First-principles data

SiO2(101) (α-cristobalite, single SiOH: 4.9 nm⁻²), C atom (in C4H9Cl2HfO; bonded to 3 H and C; one of 3 alike) of the adsorbed product of the step O-HfCl3* + tBuOH → O-HfCl2(OtBu)* + HCl (earlier: HfCl4 binds at O-H and loses Cl as HCl), adsorption density 0.61 nm⁻² by HSE06 ΔSCF on r²SCAN+rVV10 geometries (remark: not checked against measurements; the product may have lower forms) => core-level C 1s binding-energy shift (relative to C bonded to 3 H and C in gaseous tBuOH) -0.39 eV
pre-abstraction complex for Ga(C2H5)3 + NH2 → Ga(C2H4)(C2H5)2 + NH3 (gas phase), S = 1/2 by r²SCAN-D4//ωB97X-D3(BJ) (remark: not checked against measurements) => ΔH(298 K) relative to separated reactants -132.2 kJ/mol
3C-SiC, Cu on the Si site (Cu_Si), net magnetization 2 μB (q = +1), 3 μB (q = 0) by HISS (remark: the spin is unsure; such values missed their lab check) => vertical transition energy for radiative electron capture, initial charge state +1 2.26 eV, vertical defect-to-conduction-band transition energy, initial charge 0 2.72 eV, vertical hole photoionization energy of the defect in charge state +1 0.50 eV
MoCl5 on clean monoclinic HfO2(001), non-dissociative adsorption, θ = 0.95 nm⁻² by r²SCAN+rVV10 (remark: the surface is metastable, as it has a lower form) => adsorbate charge state from Bader charge analysis (net charge, electron gain negative) -0.46 e, vacuum level shift ΔE_vac due to adsorption 0.13 eV, size of the Hirshfeld-partitioned spin moment on the adsorbed species 1.01 μB
clean (001) face of TiSi2 in the C54 structure, Si atom (in CH3Cl2Si; bonded to C and 2 Cl, and to Si of the surface) of reacted SiMeCl3 (split into CH3Cl2Si (on Si and Ti) and Cl (on Ti)), adsorption density 0.64 nm⁻² by r²SCAN+rVV10 (remark: the thin slab distorts; the surface is metastable, as it has a lower form; other products may be lower) => Si–C bond length 1.86 Å, Si–Cl bond length 2.18 Å, Si–Si_surf bond length 2.36 Å, vertical position with respect to the top non-H surface atom prior to adsorption 2.4 Å
reaction Ru(CH2CHCHCH2)(PhEt)* → Ru(CH2CHCHCH)(PhEt)* + H* on Ru(10-15) precovered with 5.9 NH per nm², 1.69 nm² cell, PhEt: ethylbenzene by harmonic transition-state theory on r²SCAN+rVV10//rev-vdW-DF2 (remark: the same calculation in rev-vdW-DF2 missed its lab check on clean surfaces' barriers; the layer rearranges into a higher form than its reference, and a lower one may exist; the search may have missed a lower arrangement of the layer; may be too fast, as any rise to the separated fragments isn't counted) => log10(kf/s⁻¹) at 200 °C 6.1, log10(kf/s⁻¹) at 300 °C 7.3, log10(kf/s⁻¹) at 400 °C 8.1, log₁₀ of the reaction probability per gas-surface collision at 300 °C, without blocking by the layer 0.0
pseudomorphic Al0.25Ga0.75N/GaN(0001), Ga atom (bonded to 3 N at 1.88 to 1.89 Å and 1 F at 2.19 Å; bonded to the added F; 0.9 Å into the GaN from the interface at the Ga face (0001) of GaN) at an N vacancy with added F (charge +2; 1.6 Å into the GaN from the interface at the Ga face (0001) of GaN) in a stack by HSE06 (remark: one small model of the interface; the alloy is an ordered stand-in) => gallium partial atomic charge (IAO scheme, ground state) 0.93 e
polar orthorhombic (Pca21) HfO2 with Y on 12.5% of the cation sites, Ge on 6.25% of the cation sites and compensating vacancies on 3.12% of the O sites, stress-free, one quasi-random Hf26Y4Ge2O62 cell by HSE06 (remark: not checked against measurements) => a lattice parameter 5.247 Å, cell parameter b 5.078 Å, c 5.110 Å
boron substituting for silicon with added hydrogen close to the interface between Si4O5N2 and Si(001), distance from interface 1 into the Si: 7.7 Å by HISS (remark: one site in one model; not checked against measurements) => H binding energy at fixed charge state q = -1 (free-atom reference, positive = bound) 1.01 eV, binding energy referenced to a single H atom in vacuum (p-type limit with EF at the Si VBM, positive for exothermic binding) 2.66 eV, binding energy relative to an isolated H atom with the Fermi level at Si midgap (positive = bound) 1.96 eV, binding energy relative to an isolated H atom with the Fermi level at the Si conduction band minimum (positive = bound) 1.25 eV
[La(C6H5O7)(OH)(H2O)5]⁻(aq), square antiprismatic, singlet, ligand bound by 2 carboxyl O, protonated at alcohol O; ligand, in any protonation state: citrate by ωB97M-V/SMD//B3LYP-D4 with 12 explicit outer waters => net intrinsic atomic orbital charge of the outer-sphere water molecules -0.23 e
SrF2 in Fm-3m, fluorite-type structure, in tension along [110], other stresses relaxed by r2SCAN (remark: past the first instability in r2SCAN) => transverse strain along [001] at 15% tensile strain -2.0 %, transverse strain along [001] at 17.5% tensile strain -2.1 %, transverse strain along [001] at 20% tensile strain -2.1 %, transverse strain along [001] at 22.5% tensile strain -2.1 %, transverse strain along [001] at 25% tensile strain -2.0 %, transverse strain along [001] at 27.5% tensile strain -1.9 %
one tin atom incorporated on the silicon sublattice of ScSi at 0.4 Å below the scandium-terminated (010) face, axes c < a < b by rev-vdW-DF2 (remark: this method missed its lab check on pure metals; reference state: run without spin, though it may be magnetic) => seg. energy (ref. like site at depth 5.4 Å, negative favors this site) -0.58 eV
the reaction Co(CO)(NO)* → Co(NO)* + CO* on Al/Co-terminated CoAl(110) precovered with 11.0 O per nm², 0.91 nm² cell by r²SCAN+rVV10//rev-vdW-DF2 (remark: this method puts whole depositions too far uphill; the surface itself rearranges; the energy of spin polarization is rev-vdW-DF2's; the layer rearranges into a higher form than its reference, and a lower one may exist; the slab's lower magnetic state isn't used) => energy change of the surface reaction, each species adsorbed on its own -0.37 eV
Mg3CdTe4 in P-43m, interstitial Ag, an ordered alloy by G0W0@r²SCAN + r²SCAN+rVV10 relaxation energies (remark: a lower state may be missing; the guest may have taken a host atom's site; spin-orbit coupling matters here, and is left out; less sure for a partly filled d or f shell; the host's gap may be too narrow; not converged with the cell's size; not checked against measurements) => E(−1/+1) - E_VBM 2.78 eV
surface reaction Ta(N(CH3)2)4(NH3)* → Ta(N(CH3)2)3(NH3)* + N(CH3)2* on ε-TaN(10-11) with N termination by RPBE//rev-vdW-DF2 => activation barrier relative to the adsorbed reactant 0.03 eV
Si2CN4 in Aea2, Nb on Si's site, with chemical potentials relative to the elements of -2.85 eV for Nb and -2.98 eV for Si by r²SCAN with HSE06 band edges (remark: the host itself is unstable; the chemical potentials are unsure; not converged with the cell's size; not checked against measurements) => formation energy E_f of the defect with charge +1 for a Fermi level at the top of the valence band -0.56 eV, formation energy E_f of the defect with charge 0 for a Fermi level at the top of the valence band 2.22 eV, formation energy E_f of the defect with charge -1 for a Fermi level at the top of the valence band 6.34 eV, formation energy E_f of the defect with charge -2 for a Fermi level at the top of the valence band 11.28 eV, formation energy ΔEf with the Fermi level at the center of the bandgap 2.22 eV
wurtzite GaN in P63mc, Zn on Ga's site next to Zn on Ga's site, charge -1, spin 1/2, about Cs symmetry, nucleus: Ga with 4 N at 1.92 to 1.96 Å, 3.69 Å from the atom with the most spin, mean of 2 alike by PBEsol on HSE06 geometries (remark: the isotropic part lacks core polarization) => isotropic hyperfine parameter a(⁶⁹Ga) -18.9 MHz, axial hyperfine coupling constant b of ⁶⁹Ga (with A∥ = a + 2b) 0.53 MHz
interstitial O in the near-interface region of the Al2O3/As-terminated In0.5Ga0.5As(001) system, 0.4 Å into the In0.5Ga0.5As from interface 1, the upper As-terminated (001) face of In0.5Ga0.5As against Al2O3, bonded to 3 Al at charge 0, bonded to 3 Al at charge -2 by r2SCAN (remark: one site in one model; the defect moves or rebonds away from this site; its depth differs with its charge; the same calculation in HSE06 missed its lab check) => Hubbard U of the defect level, U_eff, with q = -1 as the middle charge state 1.42 eV
Si–H bond cleavage in Si(SiH3)3-H (Si cluster model) by H2O in aqueous solution, in water alone, 1 additional explicit solvent water, direct route with no adduct by PBE0-D3(BJ)/SMD//B3LYP-D4 (remark: this method missed its lab check; the change with temperature is unreliable) => per-bond log10 TST rate (rate in s⁻¹) in water alone at T = 80 °C -12.5, per-bond log10 TST rate (rate in s⁻¹) in water alone at T = 160 °C -9.1
monoclinic Hf0.5Zr0.5O2 (P21/c) alloyed with Ce at 12.5% of the metal sites, epitaxial constraint: polar phase (001), biaxial strain +2%, orientation of lowest energy for this phase, 1 SQS, Hf14Zr14Ce4O64 by HSE06 on r²SCAN+rVV10 geometries (remark: not checked against measurements) => energy above the polar Pca2_1 film -75.2 meV per formula unit
bare (0001)-oriented β-Si3N4 surface, C atom (bonded to 3 H and Si; C-Si 1.85 Å; one of 5 alike) of intact adsorbed SiMe3(NHSiMe3), adsorption density 0.67 nm⁻² by r²SCAN ΔSCF on r²SCAN+rVV10 geometries (remark: its lab check passed, but had no case like this; the surface is metastable, as it has a lower form; at best metastable, as a reacted form is lower) => C 1s core ionization energy (relative to the vacuum level of the surface with no adsorbate, calibrated using one experimental peak) 290.25 eV
amorphous oxide of Ga and Zn in the atomic ratio 1:2, Zn atom (bonded to 4 O; 2.44 Å from the defect) at an O vacancy holding one H (charge -1; as H on metal; the missing O was bonded to 1 Ga and 2 Zn; nearest metals Zn at 1.5 Å, Ga at 1.6 Å, Zn at 1.9 Å, Ga at 3.2 Å and Zn at 3.2 Å) by r2SCAN (remark: such values missed their lab check; a learned potential made the glass; metals trap two of the electrons, and in HSE06 such forms are almost never as stable as charge +1) => C_Q(⁶⁷Zn) 20.3 MHz, quadrupole asymmetry parameter η 0.45
cubic ordered Ga0.75Al0.25P in P-43m, cubic, Mn interstitial (Mn_i), ordered phase of the alloy by HSE06 (remark: a lower state may be missing; this method missed its lab check on levels) => emission linewidth at 300 K for hole capture by the +1 charge state 0.22 eV
CaF2 in Fm-3m, Ni on Ca's site next to a vacancy of Ca, in the lowest form on its migration path by PBEsol (remark: a rival form or path lies close; the supercell may bias an open shell's anisotropy; not checked against measurements) => lowest eigenvalue of the elastic dipole tensor in charge state -2, with the Fermi level at the VBM (positive for lattice expansion) 1.3 eV, intermediate principal value of the elastic dipole tensor (positive = expansive) for charge state -2, Fermi level at the VBM 5.3 eV, elastic dipole tensor, max. principal value (q = -2, EF at VBM, > 0 for expansion) 10.0 eV
ZnO (wurtzite), Na content 8.33% and Sc content 8.33% of cation sites, zero stress, one Zn40Na4Sc4O48 special quasirandom structure (SQS) by r2SCAN (remark: not checked against measurements) => vL along c at constant D 6.00 km/s
amorphous In-Ga oxide (In:Ga = 1:2), O atom (neighbours Ga at 1.83 Å (which has 4 O), Ga at 1.87 Å (5 O), In at 2.16 Å (6 O)), defect-free, quenched sample 5, 1 eV broadening, energy scale calibrated to ZnO's measured peak by LAK with a full core hole on r²SCAN geometries (remark: such values missed their lab check; a learned potential made the glass) => O K-edge absorption onset at a cross section of 0.25 Mb 532.75 eV, center of mass of the O K-edge XAS spectrum between 528 and 548 eV 538.54 eV, X-ray absorption peak energy Ep (O K edge, 1st of 2 peaks) 534.4 eV, O K-edge absorption peak energy (2nd of 2 peaks) 539.7 eV
amorphous In-Ga oxide (In:Ga = 3:1), O atom (bonded to 3 In and 1 Ga; 3.12 Å from the defect) at an O vacancy holding two H (charge +2; as one H on metal and a hydroxyl; the missing O was bonded to 2 In and 2 Ga; nearest metals Ga at 1.8 Å, In at 2.4 Å, Ga at 2.4 Å, In at 2.4 Å and Ga at 3.4 Å) by HSE06 on r²SCAN geometries (remark: such values missed their lab check; a learned potential made the glass) => electric quadrupole coupling constant C_Q of the O-17 nucleus 2.89 MHz
aqueous-phase H2O2 oxidation of the Si(SiH3)(OH)2-SiH3 cluster model of Si at its Si-Si bond, 1 additional explicit water molecule(s), etchant 1 mol/L, stepwise oxidation by LC-ωPBE-D3(BJ)/SMD//B3LYP-D4 (remark: this method missed its lab check) => Gibbs free energy of association of the separated reactants into the reactant complex at 25 °C 23.5 kJ/mol, relative Gibbs free energy of TS1 (Si-O bond forming and 2 H transfers, 25 °C, separated reactants set to zero) 112.3 kJ/mol, Gibbs free energy change for forming the intermediate adduct from the separated reactants at 25 °C 82.0 kJ/mol, ΔG(TS2) vs. separated reactants (Si–O formation, Si–Si and O–O scission, H transfer, 25 °C) 105.2 kJ/mol, relative Gibbs energy of the post-reaction complex (25 °C, separated reactants as zero) -520.7 kJ/mol
non-crystalline In–Ga–Zn oxide with [In]:[Ga]:[Zn] = 3:2:1, Ga atom (with a share of the trapped electrons; neighbours O at 1.88, 1.89 and 1.98 Å; nearest metal Ga at 2.54 Å; 4.27 Å from the defect) at an O vacancy holding one H (charge -1; as H on metal; the missing O was bonded to 2 In and 2 Ga; nearest metals Ga at 1.7 Å, Ga at 1.9 Å, In at 2.9 Å, In at 3.4 Å and In at 3.4 Å) by HSE06 on r²SCAN geometries (remark: such values missed their lab check; a learned potential made the glass; it may ionize in a larger cell; metals trap two of the electrons, and in HSE06 such forms are almost never as stable as charge +1; includes a lasting rearrangement of the glass; the sign means little, as η is near 1) => C_Q (e²qQ/h) of ⁷¹Ga 24.2 MHz, quadrupole asymmetry parameter η 0.92
reaction CoCp(CO)2* → CoCp(CO)* + CO* on Si-terminated CoSi2(111) precovered with 8.1 Cl per nm², supercell area of 1.49 nm² by rev-vdW-DF2 (remark: this method missed its lab check on clean surfaces' barriers; the surface itself rearranges) => activation barrier relative to the adsorbed reactant 1.53 eV, transition-state energy referenced to the vapour-phase reactant 1.06 eV
bare wurtzite ZnO(10-10), reaction SiH2Cl2 → SiH2Cl* + Cl* (dissociative adsorption), cell area 1.34 nm² by rev-vdW-DF2//r²SCAN+rVV10 (remark: not checked against measurements) => reaction energy referenced to the separated reactants, for the most favourable site found -2.40 eV
amorphous In-Ga-Zn oxide (In:Ga:Zn = 1:3:6), Zn atom (bonded to 4 O; 3.33 Å from the defect) at an O vacancy holding two H (charge 0; as two H on metals; the missing O was bonded to 1 Ga and 3 Zn; nearest metals Ga at 1.6 Å, Zn at 2.1 Å, Zn at 2.2 Å, Zn at 2.7 Å and Zn at 3.4 Å) by LAK on r²SCAN geometries (remark: such values missed their lab check; a learned potential made the glass) => C_Q(⁶⁷Zn) -18.9 MHz